Simulation summary

With GGA-PBE, we obtain for CrV$_4$N$_5$ (space group P$\bar{6}$m2) a density of 6.37 g/cm³, an energy above competing phases of 15 meV/atom, a cohesive energy of 6.23 eV/atom and a states at Fermi level of 0.26 per eV per atom.
With HSE, we obtain for Rb2LiBr3 (space group Cmcm) a calculated least direct gap of 5.56 eV.
Calculations on ZnGe5As2 (space group I-42d) (no spin) with r2SCAN+rVV10 yield a density of 5.34 g/cm³ and a cohesive energy of 3.62 eV/atom.
With r2SCAN+rVV10, we obtain for Cs$_3$Cu$_8$Se$_8$ (space group Cm) (spin-restricted) a formation energy of -0.53 eV/atom.
Calculations on BaCaIrH$_5$ (space group C2/m) with r²SCAN yield a formation energy of -0.67 eV/atom.
With r²SCAN, we obtain for MgAg$_2$Zn (space group Fm$\bar{3}$m) a density of 7.66 g/cm³, an energy above competing phases of 4 meV/atom, a cohesive energy of 2.36 eV/atom and a states at Fermi level of 0.25 per eV per atom.
With GGA-PBE, we obtain for SmThAs$_2$S$_2$ (space group Pmma) a density of 7.42 g/cm³ and a states at Fermi level of 0.19 per eV per atom.
Calculations on Li2AgF4 (space group C2/c) with r²SCAN yield a density of 4.30 g/cm³, an energy above competing phases of 33 meV/atom and a cohesive energy of 3.71 eV/atom.
Calculations on Mg2Pb (space group Fm-3m) with r²SCAN yield a formation energy of -0.17 eV/atom. Experiment gives it a formation enthalpy of -52.72 kJ/mol.
Calculations on Sr$_3$Bi$_2$Co$_2$O$_9$ (space group Imm2) with r²SCAN yield a formation energy of -1.94 eV/atom.
With r²SCAN, we obtain for Cs2LiCr(CN)6 (space group Fm-3m) a largest atomic moment of 2.23 μB, a magnetisation of 0.00 T and a lead of parallel spins over the best other order of -2 meV per magnetic atom.
Calculations on ZrNi$_2$Zn (space group Fm$\bar{3}$m) with r²SCAN yield a magnetic moment of 0.00 μB/atom.
Calculations on BiSbTeS$_2$ (space group P2$_1$/c) with r2SCAN+D4 yield a density of 6.04 g/cm³.
Calculations on SrFeZn$_2$H$_8$ (space group P$\bar{3}$m1) with HSE yield a calculated least direct gap of 3.54 eV.
Calculations on MgAs$_2$O$_6$ (space group P4$_2$/mnm) with GGA-PBE yield a magnetic moment of 0.00 μB/atom.
Calculations on UO$_3$ (space group Cmmm) with r²SCAN yield a bulk modulus of 89 GPa.
With GGA-PBE, we obtain for DyCo3B2 (space group P6/mmm) a bulk modulus of 210 GPa.
With r²SCAN, we obtain for Gd$_{11}$CuSiS$_{15}$ (space group P1) a formation energy of -2.10 eV/atom.
With r²SCAN, we obtain for Fe$_3$CoB$_2$ (space group Fmm2) a formation energy of -0.23 eV/atom.
Calculations on CsCoO$_2$ (space group Immm) with r2SCAN+U yield a formation energy of -1.29 eV/atom.
Calculations on KNaPt4Si2 (space group P4/mmm) (no spin) with r²SCAN yield a calculated band gap of 0.00 eV.
With r²SCAN, we obtain for Nb2BC (space group Cmcm) a density of 7.52 g/cm³, an energy above competing phases of 32 meV/atom, a cohesive energy of 7.40 eV/atom and a states at Fermi level of 0.34 per eV per atom.
With r2SCAN+U, we obtain for CrSbF8 (space group Cmcm) a formation energy of -2.65 eV/atom.
Calculations on Bi$_2$AuS$_2$Cl$_3$ (space group C2/m) with vdW-DF3-opt2 yield a volume of 24.1 Å³/atom.
Calculations on Sr2CuO4 (space group I4/mmm) with r²SCAN yield a magnetic moment of 0.00 μB/atom.
Calculations on AlNbBr$_8$ (space group Cmcm) with r2SCAN+D4 yield a density of 3.85 g/cm³ and an energy above competing phases of -4 meV/atom.
With r2SCAN+rVV10, we obtain for Cs2SrMgBi2 (space group Pccm) a magnetic moment of 0.00 μB/atom.
With r²SCAN, we obtain for Mn$_2$SnSe$_4$ (space group C2/m) a largest atomic moment of 4.17 μB, a magnetisation of 0.00 T and a lead of parallel spins over the best other order of -122 meV per magnetic atom.
Calculations on BiReO$_4$ (space group Cmcm) with GGA-PBE yield a density of 9.25 g/cm³, an energy above competing phases of 9 meV/atom, a cohesive energy of 5.27 eV/atom and a states at Fermi level of 0.19 per eV per atom.
Calculations on Ba$_4$N$_2$Se (space group Cmcm) with HSE yield a calculated least direct gap of 0.98 eV.
Calculations on RbCrO$_2$ (space group R$\bar{3}$m) (start: HSE06) with spin-polarised G₀W₀@HSE06 (with PBE+U's spin-orbit coupling added) yield a band gap by G0W0 from HSE06 with spin-orbit coupling of 4.36 eV, a splitting of the conduction edge between the spins by G0W0 from HSE06 with spin-orbit coupling of 0.68 eV and a margin from the conduction edge up to the lowest empty d level by G0W0 from HSE06 with spin-orbit coupling of 0.00 eV.
With r²SCAN, we obtain for ScCoB4 (space group Cmmm) a magnetic moment of 0.00 μB/atom.